Calculated properties

| crystal | symmetry | lab value | method | bulk modulus [GPa] |
|---|---|---|---|---|
| CdCl2-type NiCl2 | R-3m | bulk modulus = 25.3 GPa | rev-vdW-DF2 | 32 |